According to r²SCAN, CuAcO₃ in Pm3̄m, #221 has a formation energy of -2.28 eV per atom.